Calculated properties

| compound | system | method | remark | electron affinity [eV] |
|---|---|---|---|---|
| ordered GaTe0.5Se0.5 | isolated sheet | HSE06 | doubtful | 3.9 |